DFT results

We ran DFT (r2SCAN) on B2C3N6 (10-14) (space group R-3c, rhombohedral) and found that its specific surface energy is 0.09 J/m^2.

When the (010) surface of CrGaB (space group Cmcm) is calculated with DFT (r2SCAN), the specific surface energy is 1.06 J/m^2.

We ran DFT (r2SCAN) on RbLiCuAlSnS5 (210) (space group P2221, orthorhombic) and found that its specific surface energy is 0.50 J/m^2.

When a (001) slab of Cu2O3 (copper(III) oxide) (space group Fdd2, orthorhombic) is calculated with DFT (r2SCAN) (remark: may be polar), the specific surface energy is 0.92 J/m^2.

We ran DFT (r2SCAN) on YCu2Al3 (10-10) (space group P6/mmm, hexagonal) and found that its specific surface energy is 1.33 J/m^2.

We ran r²SCAN+rVV10 on PbVO3 (110) (space group P4mm, tetragonal) and found that its specific surface energy is 1.04 J/m^2.

We ran DFT (r2SCAN) on the (12-32) surface of Mg7Si6PoF42 (space group R-3) and found that its specific surface energy is 0.70 J/m^2.

We ran r²SCAN+rVV10 on a (221) slab of ThOS (thorium oxysulfide) (space group P213, cubic) and found that its specific surface energy is 1.09 J/m^2.

When a (111) slab of GaO (gallium monoxide) (space group Pbca, orthorhombic) is calculated with DFT (r2SCAN), the specific surface energy is 1.16 J/m^2.

We ran r²SCAN+rVV10 on KAgMgSnO4 (011) (space group P21/c, monoclinic) and found that its specific surface energy is 1.05 J/m^2.

When the (311) surface of SrCaNi4 (space group F-43m) is calculated with DFT (r2SCAN), the specific surface energy is 0.99 J/m^2.

When the (100) surface of Sr2FeTiO6 (space group I4/m) is calculated with DFT (r2SCAN), the specific surface energy is 1.04 J/m^2.

We ran DFT (r2SCAN) on Cu4In4PTe7 (111) (space group F-43m, cubic) and found that its specific surface energy is 0.38 J/m^2.

When the (12-32) surface of Ga3P6N13 (space group R3m) is calculated with DFT (r2SCAN) (remark: may be polar), the specific surface energy is 2.05 J/m^2.

We ran DFT (r2SCAN) on the (102) surface of CuCdBeGaTe4 (space group I-4) and found that its specific surface energy is 0.36 J/m^2.

When the (331) surface of Rb2LiGdH6 (space group Fm-3m) is calculated with DFT (r2SCAN), the specific surface energy is 0.31 J/m^2.